transition-state theory on r2SCAN+rVV10 gives the reaction Ti(NMe2)4 → Ti(NMe2)3* + NMe2* (Ti(NMe2)4 = tetrakis(dimethylamido)titanium) on amorphous TiO2 surface bearing 4.1 OH groups per nm² (1.46 nm² cell, gas at 10 Pa) (remark: this method missed its lab check on sticking probabilities; a higher saddle may lie on the way; one patch of a glass that a learned potential made; the product can fall back, so it assumes a further step that takes 1 s; with estimated vibrations) a common logarithm of the net per-site reaction rate in s⁻¹ at 150 °C, competition from other reactions ignored of -0.9, a common logarithm of the net per-site reaction rate in s⁻¹ at 250 °C, competition from other reactions ignored of -3.8, a common logarithm of the net per-site reaction rate in s⁻¹ at 350 °C, competition from other reactions ignored of -6.4 and a common logarithm of the net per-site reaction rate in s⁻¹ at 450 °C, competition from other reactions ignored of -8.3.
HSE06 gives Ni2ZnGe (Fm-3m) (r2SCAN structure) a ballistic conductance per unit area across the (001) plane of 1.05 ×10¹⁵ S/m², a ballistic conductance per unit area across the (110) plane of 1.03 ×10¹⁵ S/m² and a ballistic conductance per unit area across the (111) plane of 1.05 ×10¹⁵ S/m².
r2SCAN+rVV10//rev-vdW-DF2 predicts that H2 adsorbed on Mo(321) with an Si precoverage of 16.2 nm⁻² (1.11 nm² cell) (remark: the same calculation in rev-vdW-DF2 missed its lab check on clean surfaces; it may split as it lands; it binds differently on the clean surface) has a weakening of adsorption relative to the clean surface (positive if weaker) of 0.50 eV.
r2SCAN with half a core hole gives an O atom (neighbours Ga at 1.86 Å (which has 3 O), Zn at 1.87 Å (4 O), In at 2.06 Å (6 O); 2.84 Å from the defect) at an O vacancy (charge 0; the missing O was bonded to 1 In, 1 Ga and 1 Zn; nearest metals Ga at 1.4 Å, Zn at 1.8 Å, In at 2.2 Å, Zn at 3.0 Å and In at 3.5 Å) in a-InGaZnO4 at a low density of 5.24 g/cm³ (remark: such values missed their lab check; a learned potential made the glass) a defect-induced shift of the same atom's O K-edge onset of -0.51 eV and a change in oxygen K-edge X-ray absorption centroid energy from that of the same atom without the defect of -0.12 eV.
optB88-vdW//rev-vdW-DF2 predicts that the reaction Ru(EtCp)(dmpd)(g) + 4 H2(g) → Ru(s) + 7 C2H4(g) (dmpd: 2,4-dimethylpentadienyl) (remark: this method missed its lab check, putting depositions too far uphill) has an electronic energy of reaction of 2.12 eV, a Gibbs free energy change at 200 °C for gaseous reactants and products each at 1 bar of 0.05 eV, a Gibbs free energy change at 300 °C for gaseous reactants and products each at 1 bar of -0.45 eV and a Gibbs free energy change at 400 °C for gaseous reactants and products each at 1 bar of -0.92 eV.
ωB97M-V//ωB97X-D3(BJ) predicts that gaseous Mo(OH)3 (name: trihydroxomolybdenum) (remark: the doublet is spin-contaminated, so the true gap may differ much) has a doublet-state electronic energy with respect to the quartet state of 0.56 eV.
B2GP-PLYP-D3(BJ)//ωB97X-D3(BJ) gives the gas-phase dissociative ionization e⁻ + Hf(NMe2)2(OMe) → Hf(NMe2)(OMe)⁺ + NMe2 + 2 e⁻ (remark: not checked against measurements) a thermochemical threshold at 0 K of 9.60 eV.
r2SCAN-D4//ωB97X-D3(BJ) gives gaseous HfH(NMe2)3 (name: tris(dimethylamido)hydridohafnium) (remark: not checked against measurements; more diffuse functions might bind the anion more; the ion is at best metastable) an EA_ad of -0.52 eV and a vertical photodetachment energy of the anion of 0.29 eV.
PBEsol predicts that Ga-doped polar orthorhombic ZrO2 (Pca2₁) with Ga on 6.25% of cation sites and charge-compensating vacancies on 1.56% of O sites ((111) film at +2% biaxial strain, one quasi-random Zr30Ga2O63 cell, single domain, axis 1 the long one and 3 along the polarization as counted from fluorite) (remark: not checked against measurements) has an elastic stiffness constant C44 of 63 GPa, an elastic stiffness constant C55 of 23 GPa and an elastic stiffness constant C66 of 78 GPa.
scalar-relativistic r2SCAN gives the chlorine–zirconium neutral-atom pair in isolation (lowest electronic state found) an energy of the HOMO with the atoms 0.6 Å apart of -3.05 eV, an energy of the HOMO with the atoms 0.7 Å apart of -2.60 eV, an energy of the HOMO with the atoms 0.8 Å apart of -2.86 eV, an energy of the HOMO with the atoms 0.9 Å apart of -3.22 eV, an energy of the HOMO with the atoms 1 Å apart of -3.39 eV and an energy of the HOMO with the atoms 1.1 Å apart of -2.68 eV.
r2SCAN+rVV10 gives ZrO2 in the polar orthorhombic Pca2_1 structure doped with Si at 3.12% of cation sites and containing uncompensated O vacancies at 3.12% of O sites (stress-free, one quasi-random Zr31SiO62 cell, uniform polarization reversal with oxygen crossing the cation planes, through Pbcm) (remark: not checked against measurements) an activation barrier for ferroelectric switching of 127.3 meV per formula unit, an E_reversed − E_initial (dopants fixed in place) of 17.0 meV per formula unit and a switched charge density along c divided by two (Ps) of 70.6 μC/cm².
r2SCAN+rVV10 gives CO2 adsorbate on OH/NH-terminated β-Si3N4(0001) (6.0 OH nm⁻², 6.0 NH nm⁻²) (coverage 0.67 per nm², intact) (remark: the surface is metastable, as it has a lower form) a closest-contact distance between adsorbate O and surface H atoms not bonded to each other of 2.37 Å and a largest C-O bond length change upon adsorption of 0.005 Å.
PBE0-D3(BJ) on r2SCAN+rVV10 geometries gives the reaction Hf-N + NH3 → Hf-NH2 + H-N of one molecule with one Hf-N bond in Hf2Si2O5N2 in non-crystalline form (at one 2.38 Å bond picked as typical, with the attacked Hf bonded to 4 O and 2 N, and the leaving N to 2 Si and 2 Hf at angles of 94°, 96° and 141° to the bond) (remark: barely checked against measurements; a learned potential made the glass; other bonds change too; probably about 0.2 eV too low, to judge by coupled cluster on molecules; the search is unsure in glasses with a metal; the highest of 2 saddles) a TS energy (relative to the isolated molecule and bare glass) of 1.74 eV and an E_act with respect to the molecule's most favorable state next to the bond of 1.77 eV.
r2SCAN on PBEsol geometries predicts that amorphous Al3Sc (melt-quenched) (remark: a learned potential made the glass) has a N(EF) of 0.50 states/(eV atom) and an energy above the Pm-3m crystal of 0.246 eV/atom.
rev-vdW-DF2 predicts that the band of the bend of OH bonded to two Al (the 2nd highest in wavenumber of 3 such; one mode per cell) at the reacting site before the step O-H* + Hf(MeCp)2Me(OMe) → O-Hf(MeCp)2(OMe)* + CH4 on OH-terminated α-Al2O3(0001) with 15.3 bridging OH nm⁻² (1.4 nm² cell) (remark: such values missed their lab check in r2SCAN+rVV10; less sure, as it couples to atoms that were held) has a harmonic wavenumber of 791 cm⁻¹.
RPBE//r2SCAN+rVV10 predicts that the reaction Mg(CH3)* + F* + CH4(g) → Mg(CH3)2* + HF(g) at a top Mg atom (originally bonded to 5 F) on (110) surface of MgF2 (1.58 nm² cell) (remark: not checked against measurements; a state may be metastable) has a ligand-uptake reaction energy of 3.76 eV.